First-principles data

Calculations on Hf2SnO6 (P-3m1) with vdW-DF2 (remark: doubtful: it includes the strain energy of another functional's geometry) yield a formation energy of -2.91 eV per atom.
Calculations on Cs2RbGe3I9 (P-3m1) with PBE yield a formation energy of -0.94 eV per atom.
With PET-MAD-S 1.6 (machine-learned potential), we obtain for PbCdSSe (Pmm2) a formation energy of -0.63 eV per atom.
With vdW-DF-C09, we obtain for Hf2ZrMoN4 (P3m1) (remark: doubtful: it includes the strain energy of another functional's geometry) a formation energy of -1.56 eV per atom.
Calculations on BaSc2ZrO6 (P4/mmm) with PW91 (remark: doubtful: it includes the strain energy of another functional's geometry) yield a formation energy of -3.06 eV per atom.
Calculations on Pb2NbTiO6 (P4/mmm) with PBE yield a formation energy of -2.15 eV per atom.
With PBEsol, we obtain for CuCrTe2 (P-4m2) a formation energy of 0.12 eV per atom.
With LDA, we obtain for Pb3HgSe4 (R-3m) (remark: doubtful: it includes the strain energy of another functional's geometry) a formation energy of -0.41 eV per atom.
With MS2, we obtain for Ge2Bi2STe4 (Cm) (remark: doubtful: it includes the strain energy of another functional's geometry) a formation energy of -0.06 eV per atom.
With r2SCAN, we obtain for WSiC2 (P6_3mc) (remark: doubtful: it includes the strain energy of another functional's geometry) a formation energy of 0.24 eV per atom.
Calculations on Ga6PNAs4 (Pmm2) with PBEsol yield a formation energy of -0.27 eV per atom.
Calculations on SrPd2AsP (I4mm) with PBEsol yield a formation energy of -0.84 eV per atom.